r2SCAN + T-matrix and Boltzmann transport gives Pd at the Si position in zinc-blende SiC (defects of charge +2 at 1 × 10²⁰ cm⁻³, no scattering by free electrons or holes) (remark: this method missed its lab check on dopants that give free carriers) an average phonon-defect scattering rate at 2 THz due to the mass difference only of 0.64 ns⁻¹, an average phonon-defect scattering rate at 3 THz due to the mass difference only of 4.8 ns⁻¹, an average phonon-defect scattering rate at 4 THz due to the mass difference only of 30 ns⁻¹, an average phonon-defect scattering rate at 6 THz due to the mass difference only of 360 ns⁻¹, an average phonon-defect scattering rate at 8 THz due to the mass difference only of 89 ns⁻¹ and an average phonon-defect scattering rate at 12 THz due to the mass difference only of 57 ns⁻¹.